First-principles data

compound; symmetry; system; method; remark; result
zincblende Si0.5Ge0.5; F-43m, No. 216; (001) plane strained biaxially by -2.25%, remaining dimensions unchanged; PBEsol; doubtful; elastic strain energy 13.82 meV atom⁻¹
ordered W0.25Mo0.75S2; Imm2, No. 44; strained +1.8% in shear between [100] and [001]; PBE+D3(BJ); -; calculated electronic band gap 0.8 eV
tetragonal Ba122; -; uniaxial strain ε = +0.8% along [001]; PBEsol; -; "density of electronic states g(E) within roughly 0.2 eV on either side of the Fermi level 0.648 states/eV per atom; elastic strain energy 0.257 meV atom⁻¹; σ_uniaxial (tensile > 0) 0.432 GPa"
GaAl2As3; P3m1; -2.4% biaxial strain in the (0001) plane; GFN1-xTB (tight binding); -; "elastic strain energy 11.01 meV atom⁻¹; avg. in-plane stress (+ = tension) -3.398 GPa"
ordered PbTe0.5S0.5; P4/mmm, No. 123; -; PBEsol; -; lowest optical phonon frequency at Γ (imaginary shown as negative) -70.58 1/cm
LaCu2Sn2; P4/nmm, No. 129; uniaxial strain ε = +4.5% along [001]; PBEsol; -; calculated electronic band gap 0.0 eV
ordered Ga0.5Al0.5P; P-4m2, No. 115; -; MACE-MPA-0 (machine-learned potential); -; lowest optical phonon frequency at Γ (imaginary shown as negative) 117.5 1/cm
Pt3HgO6; Cmmm, No. 65; -; GW (G0W0 from PBEsol); -; calculated minimum direct band gap 0.867 eV